Calculated properties

1. triclinic CoPd5Si2 in #2: r²SCAN+DMFT at 600 K with a fixed double counting magnetic-ion contribution to the states at the poorer edge of the DMFT gap (0 if there is no gap or a wide band sets it) 0.00 %